GGA-PBEsol run on GaN (wurtzite), Sc content 33.3% of cation sites, zero pressure, one Ga₃₂Sc₁₆N₄₈ SQS (remark: the same calculation in r2SCAN+rVV10 missed its lab check) finished: high-frequency relative permittivity ε_∞ perpendicular to c = 6.23, ε_∞,∥ = 6.46
HSE06 hybrid DFT run on wurtzite GaN with charge-compensating vacancies on 2.08% of cation sites and 2.08% of N sites, fully relaxed Ga₄₇N₄₇ supercell (remark: the same calculation in r2SCAN+rVV10 missed its lab check) finished: high-frequency relative permittivity ε_∞ perpendicular to c = 5.13, ε_∞,∥ = 5.22